{"formula": "PdTa2C", "sg": "R-3m", "case": "neutral C vacancy, 28-atom host supercell, chemical potentials taken from the elemental phases", "xc": "r2SCAN+SOC", "remark": "doubtful: it includes the strain energy of another functional's geometry", "formation enthalpy [eV]": 2.4}
{"formula": "Pt2Ru3W3", "sg": "Pmmm", "case": "neutral antisite Ru on the W sublattice (next to 4 Pt, 4 Ru and 4 W), 32-atom host supercell, chemical potentials taken from the elemental phases", "xc": "PET-OMat-S (machine-learned potential)", "formation enthalpy [eV]": -0.1}
{"formula": "AgMg2O6I", "sg": "R3", "case": "neutral Mg self-interstitial, 40-atom host supercell, chemical potentials taken from the elemental phases", "xc": "PBEsol", "formation enthalpy [eV]": -3.0}
{"formula": "dinickel boride (Ni2B)", "sg": "Fm-3m", "case": "neutral antisite Ni on the B sublattice, B-rich limit, 24-atom supercell", "xc": "MS-PBEl", "formation enthalpy [eV]": 3.5}
{"formula": "Ga12AgY3", "sg": "P4/mmm", "case": "neutral Ga vacancy (site 1 of 5), 32-atom host supercell, chemical potentials taken from the elemental phases", "xc": "PBEsol", "formation enthalpy [eV]": 1.1}
{"formula": "SnGeSi2Se8", "sg": "C2", "case": "neutral Se vacancy (site 3 of 4), 48-atom host supercell, chemical potentials taken from the elemental phases", "xc": "r2SCAN+D3(BJ)-ATM", "formation enthalpy [eV]": 1.7}
{"formula": "GaAgSc", "sg": "P-6m2", "case": "neutral interstitial H, 36-atom host supercell, chemical potentials taken from the elemental phases", "xc": "LDA", "remark": "doubtful: it includes the strain energy of another functional's geometry", "formation enthalpy [eV]": -0.3}
{"formula": "MoNaCl6", "sg": "R-3", "case": "neutral Na vacancy, 32-atom host supercell, chemical potentials taken from the elemental phases", "xc": "PET-OMat-S (machine-learned potential)", "formation enthalpy [eV]": 3.0}
{"formula": "WMo3Se5Te3", "sg": "Pm", "case": "neutral Mo vacancy (site 2 of 3), 24-atom cell, from the pure elements", "xc": "PET-OMat-S (machine-learned potential)", "remark": "doubtful: it includes the strain energy of another functional's geometry", "formation enthalpy [eV]": 3.5}
{"formula": "Hf3PTe3", "sg": "P21/m", "case": "neutral Te vacancy (3-fold site), 28-atom host supercell, chemical potentials taken from the elemental phases", "xc": "r2SCAN", "formation enthalpy [eV]": 3.1}
{"formula": "ZrIr2Pt", "sg": "P4/mmm", "case": "neutral Pt-on-Ir antisite, 32-atom cell, from the pure elements", "xc": "r2SCAN+rVV10+SOC", "remark": "doubtful: it includes the strain energy of another functional's geometry", "formation enthalpy [eV]": -0.4}
{"formula": "Ru2WTa3", "sg": "P4/mmm", "case": "neutral Ta vacancy (8-fold site), 24-atom host supercell, chemical potentials taken from the elemental phases", "xc": "r2SCAN", "formation enthalpy [eV]": 1.6}
{"formula": "Zn2Rh2Ba", "sg": "I4/mmm", "case": "neutral Rh self-interstitial, 25-atom host supercell, chemical potentials taken from the elemental phases", "xc": "optPBE-vdW", "remark": "doubtful: it includes the strain energy of another functional's geometry", "formation enthalpy [eV]": 1.8}
{"formula": "Bi2Mg2Ba", "sg": "I4/mmm", "case": "neutral Ba vacancy, 45-atom host supercell, chemical potentials taken from the elemental phases", "xc": "r2SCAN+SOC", "remark": "doubtful", "formation enthalpy [eV]": 3.0}
{"formula": "HfSeH2", "sg": "R3m", "case": "neutral H vacancy (site 1 of 2), 32-atom host supercell, chemical potentials taken from the elemental phases", "xc": "N12", "remark": "doubtful: it includes the strain energy of another functional's geometry", "formation enthalpy [eV]": 0.6}
{"formula": "Cs3TeO4F", "sg": "P-43m", "case": "neutral F self-interstitial, 36-atom host supercell, chemical potentials taken from the elemental phases", "xc": "HSE06", "formation enthalpy [eV]": -1.1}
{"formula": "Sr2Mg5In3", "sg": "P-4m2", "case": "neutral In-on-Mg antisite (site 4 of 4), 30-atom cell, from the pure elements", "xc": "PET-OMat-S (machine-learned potential)", "formation enthalpy [eV]": -0.6}
{"formula": "Ni4YSb2", "sg": "P42/mnm", "case": "neutral antisite Sb on the Y sublattice, 28-atom host supercell, chemical potentials taken from the elemental phases", "xc": "r2SCAN+SOC", "remark": "doubtful: it includes the strain energy of another functional's geometry", "formation enthalpy [eV]": 4.5}
{"formula": "MgCdZn4S6", "sg": "R3m", "case": "neutral Cd vacancy, 48-atom cell, from the pure elements", "xc": "r2SCAN+D3(BJ)", "remark": "doubtful", "formation enthalpy [eV]": 4.0}
{"formula": "Hg3CdS2Te2", "sg": "R3m", "case": "neutral antisite Hg on the Cd sublattice, 32-atom host supercell, chemical potentials taken from the elemental phases", "xc": "optB88-vdW", "remark": "doubtful: it includes the strain energy of another functional's geometry", "formation enthalpy [eV]": 0.8}
{"formula": "RuMgAs", "sg": "P4/nmm", "case": "neutral Mg vacancy, 24-atom host supercell, chemical potentials taken from the elemental phases", "xc": "r2SCAN", "formation enthalpy [eV]": 0.7}
{"formula": "Mg6CdZnS8", "sg": "P4/mmm", "case": "neutral Cd-on-Mg antisite (site 1 of 3), 32-atom cell, from the pure elements", "xc": "r2SCAN", "formation enthalpy [eV]": 2.0}
{"formula": "Ga4AgAu3Ba2", "sg": "P-4m2", "case": "neutral Ba vacancy, 30-atom host supercell, chemical potentials taken from the elemental phases", "xc": "r2SCAN+SOC", "remark": "doubtful: it includes the strain energy of another functional's geometry", "formation enthalpy [eV]": 3.4}
{"formula": "SnSi8C", "sg": "P1", "case": "neutral Si vacancy (site 7 of 8), 30-atom host supercell, chemical potentials taken from the elemental phases", "xc": "r2SCAN+rVV10", "formation enthalpy [eV]": 3.4}
{"formula": "Ni4PtFe3", "sg": "Pmmm", "case": "neutral antisite Ni on the Fe sublattice (site 3 of 3), 32-atom host supercell, chemical potentials taken from the elemental phases", "xc": "PET-OMat-S (machine-learned potential)", "formation enthalpy [eV]": 0.0}
{"formula": "MoSc2MgO6", "sg": "R3", "case": "neutral Sc self-interstitial, 40-atom host supercell, chemical potentials taken from the elemental phases", "xc": "HSE06", "remark": "doubtful: it includes the strain energy of another functional's geometry", "formation enthalpy [eV]": -1.4}
{"formula": "AuPd8Sr3", "sg": "C2/m", "case": "neutral Pd vacancy (6-fold site), 36-atom host supercell, chemical potentials taken from the elemental phases", "xc": "SevenNet-l3i5 (machine-learned potential)", "formation enthalpy [eV]": 0.8}
{"formula": "LaCu2Bi2S2O4", "sg": "I4/mmm", "case": "neutral Cu-on-S antisite, 33-atom cell, from the pure elements", "xc": "HSE06+D3(BJ)", "remark": "doubtful: it includes the strain energy of another functional's geometry", "formation enthalpy [eV]": 2.2}
{"formula": "Hf4VS9Te", "sg": "P3m1", "case": "neutral S vacancy (site 2 of 9), 45-atom cell, from the pure elements", "xc": "r2SCAN+D3(BJ)", "remark": "doubtful: the cells may differ in a second way, such as a distortion that only some of them made, so their differences needn't come from the stated change", "formation enthalpy [eV]": 4.5}
{"formula": "AlGa2N3", "sg": "Pm", "case": "neutral N vacancy (site 6 of 6), 24-atom host supercell, chemical potentials taken from the elemental phases", "xc": "PET-MAD-S 1.6 (machine-learned potential)", "formation enthalpy [eV]": 2.9}
{"formula": "Cd2Zn3S2Se3", "sg": "Cm", "case": "neutral S-on-Se antisite (next to 4 Zn), 30-atom cell, from the pure elements", "xc": "r2SCAN+D3(BJ)-ATM", "formation enthalpy [eV]": -0.3}
{"formula": "Mn6MgP4", "sg": "P-6m2", "case": "neutral P vacancy (9-fold site), 33-atom host supercell, chemical potentials taken from the elemental phases", "xc": "r2SCAN", "formation enthalpy [eV]": 3.8}